Simulation summary

formula, case, method, calculated band gap E_g [eV]
GeSb2SeTe3, sheet, HSE06 hybrid DFT, 0.4